| Crystal | Symmetry | System | Theory | BEEF-vdW adsorption energy of CO [eV] |
|---|---|---|---|---|
| TiSiS | P4/nmm | (001) surface, slab: large | BEEF-vdW, on RPBE's structures | -0.27 |
| Nb8O9N7 (001) surface | Pmm2, No. 25 | slab: large | BEEF-vdW, on RPBE's structures | -0.21 |